At the HSE level, the Mg vacancy adjacent to a substitutional Al impurity at the Mg site in magnesia (space group Fm-3m, no. 225) (charge +1, spin 1, about C2v symmetry, nucleus: Mg with 6 O at 2.01 to 2.23 Å, 2.23 Å from the atom with the most spin, mean of 2 alike) (remark: the isotropic part lacks core polarization) shows a ²⁵Mg HFC principal component A_ii (smallest in magnitude) of 1.93 MHz, a magnesium-25 hyperfine interaction along the principal axis of second-strongest coupling of 3.22 MHz and a magnesium-25 hyperfine interaction along the principal axis of strongest coupling of 3.22 MHz.
According to HSE, the O vacancy adjacent to a substitutional Mg impurity at the Hf site in ordered Hf0.5Zr0.5O2 (space group Pc, no. 7) (polar orthorhombic phase, Hf and Zr in alternate (001) planes, charge -1, spin 1/2, on the O site with 2 Hf and 1 Zr at a mean 2.11 Å, about C1 symmetry, nucleus: Mg with 5 O at 2.09 to 2.19 Å, part of the defect, 3.97 Å from the atom with the most spin) (remark: the isotropic part lacks core polarization) has a ²⁵Mg HFC principal component A_ii (smallest in magnitude) of -10.1 MHz, a magnesium-25 hyperfine interaction along the principal axis of second-strongest coupling of -10.1 MHz and a magnesium-25 hyperfine interaction along the principal axis of strongest coupling of -12.4 MHz.